Computed values

- bare Ir(111), Cl atom (bonded to 3 Ir of the surface; one of 2 alike) of the adsorbed product of the step SiH2Cl* → SiH2* + Cl* (earlier: SiH2Cl2 dissociates at its bond to Cl), coverage 0.98 per nm²: r²SCAN+rVV10 (remark: one H had left the Si atom beforehand, which the equation doesn't show; the product may have lower forms) smallest r(Cl–Ir) to a substrate atom 2.48 Å, largest Cl(adsorbate)–Ir(surface) bond distance 2.54 Å, z − z(top heavy atom of the adsorbate-free surface) 1.9 Å